compound & symmetry & case & method & remark & result \\
\hline
Sc3InGaN5 & Cm, No. 8 & biaxially strained by +2.4% in the (001) plane & PBEsol & - & distance from Sc to its farthest first-shell neighbor 2.302 angstrom; strain perpendicular to the (001) plane -1.858 % \\
ScSbSTe2 & - & two-dimensional crystal & LDA & doubtful & electron affinity χ 4.5 eV \\
Pb2AlTaO6 & P4/mmm, No. 123 & biaxially strained by +1% in the (001) plane, cell otherwise fixed & HSE06@PBE & - & theoretical bandgap 3.0 eV \\
NiCuIn & P3m1, No. 156 & pressure: 15 GPa & PBEsol & - & volume per atom 13 Å³ per atom \\
NaCdP & P63mc, No. 186 & - & PBEsol & - & volume per atom 25 Å³ per atom \\
ZrCoSi4 & Amm2, No. 38 & - & r2SCAN & - & theoretical bandgap 0.0 eV \\
SrPbZrTiO6 & Pm, No. 6 & - & PBE & - & volume per atom 14 Å³ per atom \\
CsNS & Amm2, No. 38 & - & HSE03 & - & theoretical bandgap 0.0 eV \\
HgAlO2 & R-3m, No. 166 & - & revPBE & - & electronic DOS in a window of about ±0.2 eV centered on the Fermi energy 0.372 states/eV per atom; mean Fermi speed 3.614 10⁵ m/s \\
Hf4Zr6Cr3Ge & P63/mmc, No. 194 & - & PBE & - & volume per atom 20 Å³ per atom \\
GaAl & R-3m, No. 166 & biaxially strained by -3% in the (0001) plane & PET-OMAD-S (machine-learned potential) & - & total energy per atom referenced to zero strain 7.957 meV per atom; direction-averaged in-plane stress σip (positive for tension) -2.776 GPa \\
WS2 & - & sheet, +0.75% biaxial strain in its plane & LDA & - & E_vac − E_VBM 6.0 eV \\
MgAl3 & Cmmm, No. 65 & biaxially strained by +3% in the (001) plane, cell otherwise fixed & PBEsol & without LO-TO splitting & highest phonon wavenumber at q = 0 (without LO–TO splitting) 292 1/cm \\
Al2NP & P-6m2 & - & r²SCAN+D3(BJ) & - & reciprocal of the direction-averaged inverse hole effective mass 1.394 m0 \\
Ni4GeSi3 & R3, No. 146 & - & PBEsol & - & volume per atom 12 Å³ per atom \\
In2Al4N5Sb & P3m1, No. 156 & biaxially strained by +2% in the (0001) plane, cell otherwise fixed & rev-vdW-DF2 & - & average nearest-neighbour interatomic distance 2.043 angstrom; shortest Sb nearest-neighbour distance 2.779 angstrom; distance from Sb to its farthest first-shell neighbor 2.779 angstrom \\